Calculated properties

the reaction cyclo[C(CCH)CHCHCHCHCH]* → cyclo[C(CCH)CCHCHCHCH]* + H* on Mo(110) precovered with 10.7 O per nm² (slab area 1.12 × 10⁻¹⁴ cm² per cell) was studied in RPBE//rev-vdW-DF2 (remark: not checked against measurements; the layer rearranges into a higher form than its reference, and a lower one may exist; the layer rearranges into a lower form than its reference; the layer has a lower arrangement that the search missed), where its ΔE_rxn (species adsorbed separately) equals 0.33 eV.

As on Si's site next to a vacancy of Si in alpha-quartz SiO2 (P3221) (charge 0, spin 1/2, about C1 symmetry, nucleus: As with 4 O at 1.60 to 1.73 Å, part of the defect, 3.85 Å from the atom with the most spin) was studied in HSE06, where its quadrupole coupling constant e²qQ/h of ⁷⁵As equals -130 MHz, its EFG asymmetry (Vxx − Vyy)/Vzz equals 0.11 and its N↑ − N↓ in the atom's Voronoi cell equals 0.000 electrons.

The reaction [C5H6O2]H* + Ti(NMe2)4 → [C5H6O2]Ti(NMe2)3* + HNMe2 (Ti(NMe2)4 = tetrakis(dimethylamido)titanium) at a full inhibitor layer of acetylacetone (enol) (bound by Hacac → C5H7O2* + ½ H2; 2.5 per nm²) on clean Ru(0001) surface (1.57 nm² of surface per supercell) was studied in optB88-vdW//r²SCAN+rVV10 (remark: not checked against measurements), where its transition-state energy relative to the separated reactants equals -0.42 eV, its activation energy from the adsorbed state equals 0.70 eV, its energy change of reaction from isolated reactants to adsorbed products equals -1.12 eV and its reaction energy including product desorption, relative to the separated reactants equals -0.74 eV.

Within B2GP-PLYP-D3(BJ)//ωB97X-D3(BJ), I-atom loss on electron ionization of gaseous CBr2I (products: CBr2⁺ + I + 2 e⁻) (remark: not checked against measurements) is found to have a thermochemical onset at 0 K of 10.47 eV.

Within harmonic transition-state theory on rev-vdW-DF2, the reaction Rh(acac)3* → Rh(acac)2* + acac* on Rh(111) precovered with 2.5 CH3 per nm² (1.57 nm² cell, acac: acetylacetonate) (remark: this method missed its lab check on clean surfaces' barriers; the layer rearranges into a higher form than its reference, and a lower one may exist; the search may have missed a lower arrangement of the layer; DFT didn't follow the whole path; the saddle is mainly another motion than the bond's breaking; may be too fast, as any rise to the separated fragments isn't counted) is found to have a log10(kf/s⁻¹) at 200 °C of 3.5, a log10(kf/s⁻¹) at 300 °C of 5.3 and a log10(kf/s⁻¹) at 400 °C of 6.6.

the Mn–Tc pair (neutral atoms, isolated) (lowest electronic state found, classical scattering, repulsive part of the potential, vs. center-of-mass energy) was studied in scalar-relativistic r²SCAN (remark: not checked against measurements), where its momentum transfer cross-section σmt at a collision energy of 100 eV equals 3.54 Å², its momentum transfer cross-section σmt at a collision energy of 300 eV equals 2.32 Å², its momentum transfer cross-section σmt at a collision energy of 1000 eV equals 1.35 Å² and its momentum transfer cross-section σmt at a collision energy of 3000 eV equals 0.712 Å².

An O atom (bonded to 3 In at 2.05 to 2.11 Å) in In2O3 with an amorphous structure (quenched structure 3, no defects) was studied in r2SCAN (remark: such values missed their lab check; a learned potential made the glass), where its nuclear quadrupole coupling constant C_Q of ¹⁷O equals 5.04 MHz and its electric-field-gradient (EFG) asymmetry η equals 0.62.

CH3CH(CH3)NCCHN* dissociation to CH3C(CH3)NCCHN* + H* on the CoAl(110) surface exposing both Al and Co was studied in rev-vdW-DF2 (remark: this method missed its lab check), where its energy barrier for the surface reaction from the adsorbed initial state equals 0.79 eV.

wurtzite Ga0.75Sc0.25N with Y on 4.17% of the cation sites (stress-free, one quasi-random Ga34Sc12Y2N48 cell) was studied in LDA (remark: not checked against measurements), where its κ⊥ (static, perpendicular to c, fixed strain) equals 10.96 and its static relative permittivity εr along c at constant strain equals 13.51.

Within LAK on r²SCAN geometries, an O atom (bonded to 1 Ga and 3 Zn at 1.91 to 2.16 Å) in amorphous In-Ga-Zn oxide (In:Ga:Zn = 2:1:2) (defect-free, quenched sample 2) (remark: such values missed their lab check; a learned potential made the glass) is found to have a nuclear quadrupole coupling constant C_Q of ¹⁷O of -1.93 MHz.

Within LDA, Ruddlesden-Popper Sr3Ti2O7 with 4 Pb for Sr in 2 formula units (lowest arrangement found, stress-free, space group P-1, the ideal Ruddlesden-Popper cell's axes a ≤ b, single domain at 0 K and fixed strain) (remark: the same calculation in r2SCAN+rVV10 missed its lab check; a very soft mode makes the permittivity uncertain along one axis; functionals give different space groups) is found to have an average total (electronic + ionic) dielectric constant of 73.4, a static κ along the a axis of 83.8, a static permittivity in the b direction of 30.7 and a static relative permittivity along the c axis of 106.

Hf0.5Zr0.5O2:Mg (Pca2₁, 3.12% cation-site substitution, 1.56% of O sites vacant for charge balance) (fully relaxed, single Zr16Hf15MgO63 SQS) was studied in r2SCAN (remark: not checked against measurements), where its average high-frequency dielectric constant ε∞ equals 4.80.

an O vacancy–N complex near the amorphous Al2O3/bixbyite In2O3(001) interface (7.3 Å from interface 1, on the bixbyite In2O3 side) was studied in TASK (remark: one site in one model; includes a wider rearrangement of the stack; the same calculation in HSE06 missed its lab check), where its ε(+3/+2) − E_VBM of bixbyite In2O3 equals 0.40 eV.

Within RPBE//r²SCAN+rVV10, the reaction Cu* + TiCl4(g) → [1 Ti in Cu's place, with 3 Cl adsorbed]* + CuCl(g) at a top Cu atom (originally bonded to 1 O) on clean Cu2O(111) surface (periodic surface cell, 1.24 nm² in area) (remark: not checked against measurements; a state may be metastable) is found to have a conversion energy ΔE_conv of -0.54 eV.

Within HSE06, molecular O2 trapped interstitially in an amorphous In/Ga/Zn oxide, In:Ga:Zn = 4:1:1 (located by a void, where at net charge 0 it sits as triplet molecular O2, one O free of metal bonds and the other forming a 2.48 Å In–O bond, electron chemical potential at the CBM, gaseous O2 as reference state) (remark: a learned potential made the glass; not checked against measurements, and a related check on crystals missed; without dispersion; one site in one model; includes a lasting rearrangement of the glass) is found to have an E_f (q = -1) of 0.96 eV and an E_f (q = -2) of 0.71 eV.

C_N in AlN (total magnetic moment 1 μB for q = 0 and 0 μB for q = -1) was studied in r2SCAN (remark: this level is far from its measurements; such barriers missed their lab check, and real ones can be far lower), where its ΔEb for h⁺ capture (Marcus), initial charge state -1 equals 0.08 eV.

Within DD-RSH-CAM, Na_Al in ordered In0.125Al0.875N (Cm, No. 8) (ordered alloy, Wyckoff position 2a, coordinated by 4 N at an average distance of 1.91 Å) (remark: this charge state isn't settled) is found to have a dNN(Na–N) at q = -2 of 2.20 Å and a Na off-site displacement, q = -2 of 0.04 Å.

Within ωB97M(2)//PBE0-D3(BJ), the gas-phase reaction SnF4(AsH3) → SnF4 + AsH3 (remark: not checked against measurements) is found to have a bond dissociation enthalpy, ΔH_298 of 40.8 kJ mol⁻¹.

an unsupported (11-20) slab of corundum-type α-Al2O3 (space group R-3c) containing 6 cation layers (H2O adsorbed on both surfaces at 4 per 36 Å² each, indexed to lattice parameters 4.8, 4.8 and 13.0 Å) was studied in PBEsol on r²SCAN+rVV10 geometries (remark: not checked against measurements; some molecules are loosely bound and turn easily; sensitive to the arrangement of H), where its absolute value of the vacuum-level discontinuity across the film equals 0.53 eV.

the reaction Sb(CF3)Cl2(g) + e⁻ → Sb(CF3)Cl(g) + Cl⁻(g) was studied in r²SCAN-D4//ωB97X-D3(BJ) (remark: not checked against measurements), where its thermochemical onset at 0 K equals -0.21 eV.

Within DD-RSH-CAM, Ca_Si in alpha-Si3N4 (P31c, No. 159) (Wyckoff 6c, CN = 4 (N), d_avg = 1.74 Å) is found to have an E_ZPL (electron capture, initial charge -1) of 3.73 eV, a lattice reorganization energy λ (e⁻ capture, initial q = -1) of 1.04 eV, a mean phonon energy of the q → q − 1 electron-capture transition with q = -1 of 92 meV, a HR factor S, lower limit (e⁻ capture, charge state -1) of 11.3, a classical barrier for electron capture by multiphonon emission at a center of charge -1 of 1.75 eV and an emission peak energy for radiative electron capture in charge state -1 of 2.69 eV.

Within r²SCAN+rVV10, Pt single atom on suspended monolayer h-BN with a single V_B defect (where the atom settles on the sheet) (remark: this method missed its lab check) is found to have an out-of-plane distance from the centre plane of the sheet of 1.28 Å.

the Mo(NH2)3⁺ + NH2 + 2e⁻ channel in electron ionization of gas-phase Mo(NH2)4 was studied in r²SCAN-D4//ωB97X-D3(BJ) (remark: not checked against measurements), where its thermochemical onset at 0 K equals 9.31 eV.

Within r2SCAN, an In atom (bonded to 5 O and 1 H; to 5 O without the defect; 1.96 Å from the defect) at interstitial H (charge -1; as H on metal; nearest metals Zn at 1.6 Å, In at 2.0 Å, Zn at 2.3 Å, Zn at 2.8 Å and In at 3.3 Å) in amorphous In-Zn oxide (In:Zn = 1:2) (remark: not checked against measurements; a learned potential made the glass; usually not the lowest form at this charge; without the cell's charged background, about 0.2 eV higher per unit of positive charge; with the core hole its sign may differ) is found to have a ΔEB(In 1s, initial state) with respect to the pristine-film In average of 0.11 eV and an initial-state In 1s core-level binding energy shift relative to the same atom in the defect-free structure of -0.14 eV.

Within r²SCAN+rVV10, Hf0.5Zr0.5O2:Mg (Pca2₁, 3.12% cation-site substitution, 1.56% of O sites vacant for charge balance) ((111)-oriented film at +2% epitaxial strain, biaxial, one Zr16Hf15MgO63 special quasirandom structure, uniform switching through the Pbcm phase, oxygen ions passing through the cation planes) is found to have a volume per cation at the transition state of 33.76 Å^3 and a calculated band-gap energy (at the transition state) of 4.0 eV.

O_i in BN (F-43m, No. 216) (1 × 10²⁰ neutral defects per cubic centimeter) was studied in HSE06 (partly with r²SCAN force constants) + T-matrix and Boltzmann transport (remark: the same calculation in r2SCAN missed its lab check; from a small supercell, whose images affect the defect strongly), where its lattice thermal conductivity κL at 300 K for a boundary mean free path of 20 nm equals 58.9 W/(m·K), its lattice thermal conductivity κL at 300 K for a boundary mean free path of 100 nm equals 148 W/(m·K) and its lattice thermal conductivity κL at 300 K for a boundary mean free path of 1000 nm equals 275 W/(m·K).

the elementary step NH2* + O* → NH* + OH* on Al/Sc-terminated Al3Sc(111) was studied in RPBE//rev-vdW-DF2 (remark: not checked against measurements), where its ΔE_rxn (species adsorbed separately) equals 0.58 eV.

Within r²SCAN + defect scattering theory, interstitial F in ZrSi2 (Cmcm) (remark: not checked against measurements; a host atom left its site as it relaxed) is found to have an isotropic average of the dilute-limit defect resistivity per at.% of 29.4 μΩ cm per at.%, an a-axis residual resistivity per atomic percent in the dilute limit of 19.5 μΩ cm per at.%, a specific residual resistivity along the b axis (dilute limit) of 54.5 μΩ cm per at.% and a dilute-limit defect resistivity per at.% for current along c of 14.2 μΩ cm per at.%.

Within ωB97M(2)//PBE0-D3(BJ), the gas-phase reaction SbH2(NiPr2) → SbH + HNiPr2 (remark: not checked against measurements) is found to have a reaction enthalpy change, ΔH_rxn (298 K) of 68.3 kJ mol⁻¹.

Within HSE06//r²SCAN+rVV10, the removal of one surface atom as SiF2(g) on Si(111) with top-site H termination (one H per top Si atom) and 5.2 F per nm² substituted for H (periodic surface cell, 1.15 nm² in area) (remark: not checked against measurements; an upper bound) is found to have a removal energy of the most easily removed site found, with surface species providing any ligands of 5.27 eV.

the MnH(CO)2⁻ + CO channel of dissociative attachment to MnH(CO)3 in the gas phase was studied in PBE0-D3(BJ)//ωB97X-D3(BJ) (remark: not checked against measurements; a ground state's spin is unsure), where its thermochemical onset at 0 K equals -0.36 eV.

Within dielectric-dependent range-separated hybrid r²SCAN, Si interstitial inside the layer of free-standing monolayer 2H-MoTe2 (remark: such values missed their lab check) is found to have a trap level Et − Ev (+1/0) of 0.13 eV, a trap depth Ec − Et (+1/0) of 1.77 eV and an absolute (+1/0) transition level (vacuum level = 0) of -5.27 eV.